First-principles data

crystal, space group, system, functional, remark, result
UTaB4, P6/mmm, -, r2SCAN meta-GGA, -, CIE b* 1
Ca3BN3, P4/mmm, -, HSE06+SOC, -, "Seebeck coefficient S (undoped, DOS scattering, 600 K) -1035 μV/K"
amorphous Sc0.9Al0.1O1.5 on monolayer MoS2, -, -, r2SCAN meta-GGA, a learned potential made the glass; this method failed its lab check, mass density of the insulator 3.614 g/cm³; relative permittivity of the insulating film at optical frequencies 4.056
La4AuO7, C2/m, -, r2SCAN meta-GGA, -, Au-site V_zz 45.6 ×10²¹ V/m²; asymmetry parameter η of the Au EFG tensor 0.13; unsigned quadrupole coupling constant (QCC) of Au 602 MHz; maximum gold nuclear quadrupole resonance (NQR) frequency 302 MHz
Ba2AuIn, P4/mmm, -, r2SCAN meta-GGA, -, asymmetry parameter η of the Ba EFG tensor 0.27; Au-site V_zz 7.83 ×10²¹ V/m²; asymmetry parameter η of the Au EFG tensor 0.00
Ba6Pd2PtAu, R3, 197Au Mössbauer spectrum, r2SCAN meta-GGA, -, electric quadrupole splitting at the gold nucleus -0.55 mm/s; Au-site V_zz -5.20 ×10²¹ V/m²; asymmetry parameter η of the Au EFG tensor 0.00
Ba5IrAu2, C2/c, -, r2SCAN meta-GGA, -, Ir-site V_zz 5.45 ×10²¹ V/m²; asymmetry parameter η of the Ir EFG tensor 0.40; unsigned quadrupole coupling constant (QCC) of Ir 107 MHz; maximum iridium nuclear quadrupole resonance (NQR) frequency 55.2 MHz; Au-site V_zz -10.1 ×10²¹ V/m²; asymmetry parameter η of the Au EFG tensor 0.68
FeSnSbO6, P-31c, -, r2SCAN+SOC, -, iron orbital moment m_orb for S ∥ c 0.014 μ_B; Fe orbital magnetic moment (spin quantization axis along [1 −1 0]) 0.017 μ_B
InBi/β-Ga2O3(100) interface, -, -, r2SCAN with HSE06 band edges, this method failed its lab check, n-type Schottky barrier 0.37 eV
gallium niobate (GaNbO4), C2/m, "Ti at the Nb position (Ti(Nb)), growth conditions giving the lowest defect formation energy", r2SCAN with HSE06 band edges, -, midgap formation energy 0.72 eV
V2CSe2, P-3m1, -, r2SCAN meta-GGA, "The state that began with all its spins parallel has lost its moments, and lies 0.8 meV per spin above this order in r2SCAN+rVV10, which is far less than parallel spins do in the model. So its spins don't follow the model, and none of these values can be relied on", average vanadium spin moment with its induced spin polarisation included 0.13 μ_B
Mn2VCl6, C2/m, -, r2SCAN+U+rVV10, -, T_N 12 K
CuMgInTe3, Cm, -, r2SCAN+rVV10, -, rms displacement of Cu along the a axis at 298 K 0.150 Å; root-mean-square displacement of copper atoms along b at 298 K 0.139 Å; √⟨u_c²⟩ of Cu at 298 K 0.152 Å; rms displacement of Mg along the a axis at 298 K 0.133 Å; root-mean-square displacement of magnesium atoms along b at 298 K 0.142 Å; √⟨u_c²⟩ of Mg at 298 K 0.137 Å
epsilon-Ag2V4O11, C2/m, "W on V's site, site 4i at 0.15 0 0.15, in equilibrium with the phases into which the crystal would decompose", r2SCAN with HSE06 band edges, further charges may be stable, "defect formation energy ΔH_D,q (q = +1, E_F = E_V) -1.55 eV; defect formation energy ΔH_D,q (q = 0, E_F = E_V) 0.32 eV"
ordered Hg0.5Zn0.5O, Pna21, -, r2SCAN meta-GGA, -, Hg-site V_zz -64.0 ×10²¹ V/m²; asymmetry parameter η of the Hg EFG tensor 0.09; unsigned quadrupole coupling constant (QCC) of Hg 599 MHz; maximum mercury nuclear quadrupole resonance (NQR) frequency 300 MHz
half-Heusler TiPdSn, F-43m, -, r2SCAN meta-GGA, -, polaron mass for holes 1.3 mₑ
Rb6RhF12, P-1, -, r2SCAN shifted to the HSE06 gap, -, n at 589 nm along the indicatrix axis 41° from the crystallographic c axis 1.51; index of refraction at 589 nm along a principal axis tilted 38° from b 1.61; principal refractive index at 589 nm (36° from a) 1.65
half-Heusler MgNiSb, F-43m, "neutral missing Sb atom (v(Sb)), Sb-rich conditions", r2SCAN meta-GGA, -, formation energy before relaxation 3.89 eV
K2Ir3O9, I23, -, r2SCAN meta-GGA, -, magnitude of m_s(Ir) with SOC 0.27 μ_B
Ni9AlGe2, P4/mmm, -, r2SCAN+SOC, -, MCA constant 0.098 MJ/m³; E_MCA 0.016 meV per magnetic atom
Sr2RuPt3Ge4, P-4m2, -, r2SCAN meta-GGA, -, unsigned quadrupole coupling constant (QCC) of Ru 16.3 MHz; maximum ruthenium nuclear quadrupole resonance (NQR) frequency 4.89 MHz
amorphous Ge14Te86, -, -, r2SCAN with HSE06's shift, "a learned potential made the glass; this method failed a lab check: Tauc gap, between like materials", computed Tauc-plot optical bandgap 0.647 eV
ZrPd14Au, P4/mmm, -, r2SCAN meta-GGA, -, Au-site V_zz 2.53 ×10²¹ V/m²; asymmetry parameter η of the Au EFG tensor 0.00; unsigned quadrupole coupling constant (QCC) of Au 33.5 MHz; maximum gold nuclear quadrupole resonance (NQR) frequency 16.8 MHz
RbK2GdTa2O8, P-3m1, -, r2SCAN+SOC, -, gadolinium orbital moment m_orb for S ∥ c 0.015 μ_B; Gd orbital magnetic moment (spin quantization axis along a) 0.016 μ_B